Simulation summary

Fe2PdPtTe8 (#12), +2% biaxial strain parallel to (001)
functional: PBEsol
lattice parameter a: 10.81 Å
b-axis length: 7.884 Å
unit-cell parameter c: 8.615 Å
calculated density: 8.343 g cm⁻³
mean nearest-neighbour distance: 2.582 Å
longest Te–X distance (X = first-shell neighbor): 2.730 Å

Mn3AuN (P-4m2), +3% biaxial strain in the (110) plane
functional: LDA
net magnetization: 0.0 Bohr magnetons per atom